Simulation summary

compound & symmetry & theory & formation energy per atom [eV atom⁻¹] \\
\hline
FeNi3Pd4 & C2/m & r²SCAN & 0.0 \\
SrNiRhCu & R3m & r²SCAN & -0.1 \\
Mg$_{5}$Rh$_{6}$Si & Cmmm & r²SCAN & -0.6 \\
HfH$_{2}$S & R3m & r²SCAN & -1.0 \\
V2CuAl & I4/mmm & r²SCAN & -0.2 \\
RbCe$_{2}$Br$_{6}$ & C2/c & r2SCAN+U & -2.1 \\
NaPF6·H2O & Pnna & r²SCAN & -2.4 \\
Be$_{4}$H$_{7}$Cl & Pmn2$_{1}$ & r²SCAN & -0.3 \\
C$_{16}$H$_{24}$CoN$_{6}$O$_{12}$ & P$\bar{1}$ & r2SCAN+rVV10 & -0.6 \\
Ca$_{3}$CuGe$_{3}$ & C2/m & r²SCAN & -0.7 \\
ScIrAs & P$\bar{6}$2m & r²SCAN & -1.1 \\
Ba$_{2}$Mg$_{3}$AgGe$_{4}$ & P$\bar{4}$m2 & r²SCAN & -0.4 \\
CePuBr$_{4}$ & P2/m & r2SCAN+rVV10 & -1.8 \\
Ca$_{2}$Ag$_{2}$Al & C2/m & r²SCAN & -0.3 \\
C$_{12}$H$_{16}$Cl$_{2}$CuN$_{4}$O$_{2}$ & P$\bar{1}$ & r2SCAN+rVV10 & -0.2 \\
Nb7Fe3B8 & P6/mmm & r²SCAN & -0.7 \\